With r2SCAN ΔSCF, we obtain for an N atom (bonded to 6 Ti at 2.05 to 2.11 Å; 3.0 Å from the defect's centre; 1.1 Å into the electrode from the electrode's outer plane that the polarization points towards) at F on N's site (1.0 Å into the electrode from the electrode's outer plane that the polarization points towards) in a stack of orthorhombic Hf0.5Zr0.5O2 between TiN(111) electrodes with 5.6 more O per nm² (remark: atoms' shifts narrowly missed their lab check; one small model of the interface; the oxide has a head-to-head domain wall) a ΔEB(N 1s) relative to the same atom in the defect-free system of 0.24 eV. With r2SCAN, we obtain for a V_O defect in the vicinity of the interface between Al2O3 and the In-terminated (001) surface of InP (5.8 Å into the amorphous Al2O3 from interface 1, the upper cation-terminated (001) face of InP against Al2O3, at a site bonded to 3 Al) (remark: one site in one model; a nearby site is lower; a lower state of another sort isn't counted; not converged with the cell's size; a lower structure may be missing; the same calculation in HSE06 missed its lab check) a U_eff (q = +1) of -0.21 eV. With r2SCAN, we obtain for a Ga atom (bonded to 4 O; 3.21 Å from the defect) at an O vacancy with one H 3.6 Å away (charge -1; as H on metal; the missing O was bonded to 2 Ga and 1 Zn; the metals nearest to the vacant site are Ga at 1.5 Å, Ga at 1.6 Å, Zn at 2.1 Å, Ga at 3.2 Å and Ga at 3.2 Å) in amorphous Ga-Zn oxide (Ga:Zn = 2:1) (remark: not checked against measurements; a learned potential made the glass; metals trap two of the electrons; includes a lasting rearrangement of the glass; without the cell's charged background, about 0.2 eV higher per unit of positive charge; with the core hole its sign may differ) a Ga 1s XPS binding energy shift (initial-state approximation) referenced to the mean of all Ga sites in the defect-free film of -0.15 eV and an initial-state gallium 1s core-electron binding energy minus that of the same atom without the defect of -0.04 eV. Calculations on the reaction Rh(CH2CHCH2)(CO)2* → Rh(CO)2* + CH2CHCH2* on Si-terminated MnP-type RhSi(011) (axes b < a < c) precovered with 12.6 H per nm² (1.58 nm² cell) with harmonic transition-state theory on r2SCAN+rVV10//rev-vdW-DF2 (remark: the same calculation in rev-vdW-DF2 missed its lab check on clean surfaces' barriers; the layer rearranges into a higher form than its reference, and a lower one may exist; the surface itself rearranges; only an estimate, as no saddle converged; may be too fast, as any rise to the separated fragments isn't counted) yield a log10 k_fwd (s⁻¹) at 200 °C of 8.0, a log10 k_fwd (s⁻¹) at 300 °C of 9.1 and a log10 k_fwd (s⁻¹) at 400 °C of 9.8. With HSE06 on r2SCAN geometries, we obtain for substitutional Co on the Ga site at a pure-screw threading dislocation (b = c) in hexagonal GaN in P63mc, no. 186 (screw dislocation, b = [0001], line parallel to b, lowest-energy core configuration found, 1 defect per 10.4 Å of dislocation length) (remark: the same calculation in r2SCAN missed its lab check in Si) a defect–dislocation interaction energy at EF = Eg/2 above the VBM, attraction counted as positive, charge 0 at the core and -1 in bulk of 1.81 eV, an Eb to the dislocation (q = +1, Eb > 0 attractive) of 3.39 eV, an Eb to the dislocation (q = 0, Eb > 0 attractive) of 1.93 eV and an Eb to the dislocation (q = -1, Eb > 0 attractive) of 0.96 eV. Calculations on O on F's site next to O on F's site in CaF2 in Fm-3m (in its lowest form at each charge) with DD-r2SCAN (remark: not checked against measurements) yield a relaxation volume in charge state 0 of 2.5 Å³, a minimum dE_f/dε over defect orientations for biaxial tensile strain in the (001) plane, charge state 0 of -137 meV/%, a (dE_f/dε_∥)_max over orientations, (001) biaxial strain, tension positive, q = 0 of 37 meV/%, a strain derivative of the defect formation energy for uniaxial stress along [110] (tensile strain positive), charge state 0, minimum over defect orientations of -80 meV/% and a strain sensitivity of the defect formation energy under [110] uniaxial tensile stress, signed maximum over orientations (q = 0) of 10 meV/%. Calculations on Zr(NEtMe)4 adsorbed on bare InP(110) (undissociated, 0.51 molecules/nm²) with r2SCAN+rVV10 (remark: this method missed its lab check) yield an Ead (negative values indicate attraction to the surface) of -2.17 eV. Calculations on (Ba, Mo) co-doped monoclinic ZrO2 (P21/c) with 3.12% Ba and 3.12% Mo on the cation sites (0 GPa, Zr30BaMoO64 quasirandom supercell, single configuration) with r2SCAN+rVV10 (remark: not checked against measurements) yield a theoretical Eg (counting any defect levels) of 1.78 eV. With RPBE//rev-vdW-DF2, we obtain for SiH3SiH2SiH2 adsorbed on silicon-terminated IrSi(011) (lattice axes b < a < c) with a precoverage of 7.6 Si per nm² (A = 1.57 nm²) (remark: the same calculation in rev-vdW-DF2 missed its lab check on clean surfaces) a formation energy with SiH4(g) and H2(g) as reference states of 0.08 eV. Calculations on Ca on Zr's site in HfZrO4 in P-1 (an ordered alloy) with HSE06 (remark: a charge may not be stable; the host's gap may be too narrow) yield a (2+/1+) double donor level above the valence band of 0.09 eV and a (2+/1+) double donor level below the conduction band of 5.35 eV. With transition-state theory on HSE06-D3(BJ)//r2SCAN+rVV10 with a ωB97M-V cluster correction, we obtain for the etch step (*Si)GeCl3 → *SiCl + GeCl2(g) (GeCl2 leaving; once the site has reacted with 2 HCl) on (100)-oriented Si0.5Ge0.5 with a 2×1 surface whose dimer atoms each carry one Cl (Ge site with initial bond lengths Ge–Cl 2.15, 2.15, 2.15 Å and Ge–Si 2.43 Å, 2.15 and 2.43 Å bonds cleaved, 1.22 nm² cell) (remark: r2SCAN+rVV10 missed its lab check on barriers; includes the strain of a crowded layer; one random arrangement of the alloy) a log10 of the barrier-crossing rate constant in s⁻¹ at 25 °C of -4.0, a log10 of the barrier-crossing rate constant in s⁻¹ at 250 °C of 3.2 and a log10 of the barrier-crossing rate constant in s⁻¹ at 600 °C of 7.1. With r2SCAN molecular dynamics, we obtain for one impact of a neutral 25 eV Ne atom on rearranged amorphous Si3N4 with F and NH (normal incidence at 0 K, aimed 0.1 Å off the highest Si, the path missing an F 0.6 Å above the top by 0.69 Å and an Si 0.8 Å below the top by 0.10 Å, z measured downward from the host's highest atom, negative above it) (remark: one trajectory, not a mean; a learned potential made the glass) a depth of the projectile at t = 0.8 fs of -3.37 Å, a depth of the projectile at t = 5 fs of -2.72 Å, a depth of the projectile at t = 9.3 fs of -2.07 Å, a depth of the projectile at t = 13.2 fs of -1.57 Å, a depth of the projectile at t = 15.8 fs of -1.37 Å and a depth of the projectile at t = 22.7 fs of -0.99 Å. Calculations on the Mn_Al–Mn_Al defect pair in cubic RuAl in Pm-3m, no. 221 (CsCl prototype, 108 atoms in the defect-free supercell) with r2SCAN yield a Mn–Mn distance in the lowest-energy configuration found of 4.23 Å. With transition-state theory with Eckart tunneling on PBE0-D3(BJ)//ωB97X-D3(BJ), we obtain for the gas-phase oxygen transfer NbCp(CO)3 + N2O → NbOCp(CO)3 + N2 (remark: the same calculation in ωB97M-V missed its lab check on rates; overstated, as the saddle lies below the reactants; a far lower saddle may exist) a log₁₀[k∞(100 °C)/(cm³ molec⁻¹ s⁻¹)] of -14.3, a log₁₀[k∞(200 °C)/(cm³ molec⁻¹ s⁻¹)] of -14.1, a log₁₀[k∞(300 °C)/(cm³ molec⁻¹ s⁻¹)] of -13.9 and a log₁₀[k∞(400 °C)/(cm³ molec⁻¹ s⁻¹)] of -13.8. Calculations on an O atom (bonded to 2 In and 1 Ga; 2.53 Å from the defect) at an O vacancy with one H 2.6 Å away (charge -1; as H on metal; the missing O was bonded to 3 In and 1 Ga; the metals nearest to the vacant site are In at 1.7 Å, Ga at 2.2 Å, In at 2.2 Å, Ga at 2.5 Å and Ga at 3.5 Å) in amorphous In-Ga oxide (In:Ga = 2:1) with r2SCAN (remark: not checked against measurements; a learned potential made the glass; metals trap two of the electrons, and in HSE06 such forms are almost never as stable as charge +1; without the cell's charged background, about 0.2 eV higher per unit of positive charge; with the core hole its sign may differ) yield an O 1s XPS binding energy shift (initial-state approximation) referenced to the mean of all O sites in the defect-free film of 0.04 eV and an initial-state oxygen 1s core-electron binding energy minus that of the same atom without the defect of 0.62 eV. With RPBE//rev-vdW-DF2, we obtain for BH3(ads) on (CH3)3CN-precovered Mo(321) with a (CH3)3CN areal density of 3.0 × 10^14 cm⁻² (A = 1.67 nm²) (remark: the same calculation in rev-vdW-DF2 missed its lab check on clean surfaces; the layer rearranges into a lower form than its reference; the search may have missed a lower arrangement of the layer) an adsorption energy, with more negative values meaning stronger binding of -2.35 eV. With RPBE//r2SCAN+rVV10, we obtain for the removal of one surface atom as H2O(g) on initially clean, siloxane-terminated α-quartz SiO2(0001) surface after adsorption of 3.5 HCl molecules per nm² (cell area 1.44 nm²) (remark: not checked against measurements; a rebuilt layer, which a real surface needn't reach; an upper bound) a ΔE_rem (minimum over sites found, any ligands supplied by the surface) of 0.76 eV. With ωB97X-D3(BJ), we obtain for the saddle point for the gas-phase W(CH3)6 + HI → W(CH3)5I + CH4 protonolysis reaction (singlet PES) a distance between the H and C atoms of the bond being made of 1.83 Å and a Mayer bond order (MBO) of the H–C bond being formed of 0.11. Calculations on an O atom (of a hydroxyl; neighbours Zn at 1.91 Å (which has 3 O), Zn at 1.96 Å (4 O); H at 1.000 Å; 1.0 Å from the defect) at interstitial H (charge -1; as a hydroxyl; nearest metals Zn at 2.4 Å, Zn at 2.4 Å, Zn at 2.5 Å, In at 2.5 Å and In at 3.1 Å) in amorphous In-Zn-O with In:Zn = 5:1 with HSE06 ΔSCF on r2SCAN geometries (remark: a learned potential made the glass; metals trap two of the electrons, and in HSE06 such forms are almost never as stable as charge +1; includes a lasting rearrangement of the glass; without the cell's charged background, about 0.2 eV higher per unit of positive charge) yield a XPS chemical shift ΔEb of the O 1s level relative to its mean in the defect-free film of 0.61 eV. Calculations on the reaction SiH3N(C(CH3)(NCH3))(CH3)* → Me-amd* + SiH3* on Ni/Si-terminated NiSi(010) (axes b < a < c) (Me-amd: N,N'-dimethylacetamidinate) with rev-vdW-DF2 (remark: not checked against measurements; a pose with a barely broken bond is lower) yield an energy of reaction with all species adsorbed separately of -0.85 eV. Calculations on C on Ge's site next to N on Ge's site in diamond-cubic Ge in Fd-3m (net spin 1 μB at charge 0 and 0 μB at charge -1) with r2SCAN + one-dimensional multiphonon theory with HSE06 coupling (remark: other routes probably dominate; such values missed their lab check badly, and real capture can be far faster) yield an electron-capture cross section of the 0 charge state at 300 K, direct multiphonon process of 9.2e-16 cm². Calculations on the gas-phase ion-pair formation e⁻ + SiMe3(NHtBu) → SiMe2(NHtBu)⁺ + CH3⁻ + e⁻ with CCSD(T)//ωB97X-D3(BJ) (remark: not checked against measurements) yield a thermodynamic threshold energy at 0 K of 9.25 eV. Calculations on an interstitial Cu atom in α-Al2O3 (total magnetization (μB): 1 for q = 0, 0 for q = -1, metastable minimum for q = -1) with HSE06 (remark: one charge is never the lowest (negative U)) yield a (0/1-) acceptor level above the valence band of 7.32 eV and a (0/1-) acceptor level below the conduction band of 0.79 eV. Calculations on Y on Ru's site in amorphous Ru80P20 (mean over sites) with r2SCAN (remark: not checked against measurements; a learned potential made the glass; only 1 site gave a value; sites were chosen for an easy hop of the host's atom) yield a solute–vacancy binding energy for an adjacent Ru vacancy (positive = attraction) of 0.50 eV and a jump barrier into an adjacent ruthenium vacancy of 0.66 eV. With rev-vdW-DF2, we obtain for an adlayer of atomic Si on Al/Cu-terminated η2-CuAl(001) (axes b < c < a) (A = 1.23 nm²) a work function Φ at 0.8 nm⁻² of 4.36 eV, an average QTAIM (Bader) charge per adsorbate at 0.8 nm⁻² of -1.18 e, a work function Φ at 2.4 nm⁻² of 4.66 eV, an average QTAIM (Bader) charge per adsorbate at 2.4 nm⁻² of -1.11 e, a work function Φ at 4.1 nm⁻² of 4.84 eV and an average QTAIM (Bader) charge per adsorbate at 4.1 nm⁻² of -1.02 e. Calculations on Pd incorporated on the Zr sublattice in baddeleyite (ZrO2) (charge +1, spin 1/2, about C1 symmetry, nucleus: Zr with 7 O at 2.05 to 2.36 Å, 2.36 Å from the atom with the most spin) with r2SCAN on HSE06 geometries (remark: not checked against measurements; a lower, rearranged state exists) yield a ⁹¹Zr quadrupole coupling constant CQ of -41.0 MHz. With harmonic transition-state theory on r2SCAN+rVV10//rev-vdW-DF2, we obtain for the reaction Al(CH3)2F* → Al(CH3)F* + CH3* on Pt(111) (remark: the same calculation in rev-vdW-DF2 missed its lab check on barriers; a bond is so stretched that an adsorbate may be little more than its pieces; further bonds break past the saddle) a log10 k_fwd (s⁻¹) at 200 °C of 11.6, a log10 k_fwd (s⁻¹) at 300 °C of 11.8, a log10 k_fwd (s⁻¹) at 400 °C of 11.9 and a common logarithm of the rate constant of the back reaction in s⁻¹ per site, at 300 °C and unit coverages of 7.3. With HSE06, we obtain for an Al vacancy close to the SiO2/Al0.25Ga0.75N interface for the two polar orientations of Al0.25Ga0.75N (3.1 Å into the Al0.25Ga0.75N from interface 1, the metal face, (0001), of Al0.25Ga0.75N against SiO2, at a site bonded to 4 N, Fermi level at the VBM of Al0.25Ga0.75N, against fcc Al) (remark: one site in one model; a hybrid's energy for a metal is a doubtful reference; not checked against measurements) a formation energy (q = 0) of 9.03 eV and a formation energy (q = -1) of 10.32 eV. Calculations on the aqueous cleavage of the Si-O bond of Si(OSiH3)3-OH (a cluster model of SiO2) by water (helped by NH4⁺) (3 further explicit waters, etchant at 1 mol/L, associative path) with ωB97M-V/C-PCM//B3LYP-D4 (remark: this method missed its lab check; in ωB97M-V/SMD it lies below a neighboring minimum, so is no barrier from that side) yield a free energy of the second transition state (Si–O bond breaking and hydrogen transfer) with respect to the isolated reactants at 25 °C of 94.9 kJ mol⁻¹. Calculations on a pair made of a missing In atom and Sn incorporated on the Ga sublattice in monoclinic InGaZnO4 in P2/m, no. 10 (cation-ordered model, 6-fold O-coordinated In site, mean neighbour distance 2.19 Å, spin moment 1 μB at charge -1 and 0 μB at charge -2) with r2SCAN (remark: the same atoms are lower as another defect; from an extrapolated curve; such barriers missed their lab check, and real ones can be far lower) yield a classical thermal barrier for hole capture from the 1D configuration-coordinate model, starting charge state -2 of 0.01 eV. Calculations on a wurtzite Al0.67Sc0.33N(0001) film sandwiched between two Mo(110) electrodes under short-circuit boundary conditions (8 cation planes thick, ordered alloy with zigzag chains of the rarer cation, at +1% biaxial strain, bcc Mo strained to fit the film, abrupt single-domain model) with TASK on r2SCAN+rVV10 geometries (remark: the same calculation in HSE06 missed its lab check) yield an electron Schottky barrier height with polarization pointing away from the interface of 1.25 eV, an n-type SBH (polarization into the interface) of 1.59 eV, a hole Schottky barrier height with polarization pointing away from the interface of 2.51 eV and a Schottky barrier for holes ΦBp (P toward the contact) of 2.17 eV. Calculations on a single V atom adsorbed on clean AlN(10-10) with transition-state theory on r2SCAN+rVV10 (remark: this method missed its lab check on barriers; the search for paths was incomplete; a saddle lies slightly off the traced path; assumes that the spin changes freely along the path; the prefactor is assumed, and may be tenfold off) yield a hopping rate per path in the easiest direction at 25 °C of 280 s⁻¹, a hopping rate per path in the easiest direction at 100 °C of 41000 s⁻¹, a hopping rate per path in the easiest direction at 250 °C of 1.2e+07 s⁻¹ and a hopping rate per path in the easiest direction at 400 °C of 2.9e+08 s⁻¹.